Calculated properties

1. PdAuAg (#5): PBEsol min. optical phonon freq. at Γ (imag. as negative) 78.24 cm⁻¹
2. Ti2RuNiSb2 (#122): SevenNet-l3i5 (machine-learned potential) min. optical phonon freq. at Γ (imag. as negative) 82.56 cm⁻¹
3. CaAg2Ga (#166): PBEsol min. optical phonon freq. at Γ (imag. as negative) 32.23 cm⁻¹
4. Sr2CaGa2Ge2 (#71): PBEsol min. optical phonon freq. at Γ (imag. as negative) 51.96 cm⁻¹
5. YScPd4Sn2 (#166): PBEsol min. optical phonon freq. at Γ (imag. as negative) 54.86 cm⁻¹
6. TiNbGe (P-62m): PBEsol min. optical phonon freq. at Γ (imag. as negative) 122.2 cm⁻¹
7. Fe2Co2PtNi (#164): PET-OMat-S (machine-learned potential) min. optical phonon freq. at Γ (imag. as negative) 125.2 cm⁻¹
8. MoPt3Pd3 (#176): PET-OMAD-S (machine-learned potential) min. optical phonon freq. at Γ (imag. as negative) 82.39 cm⁻¹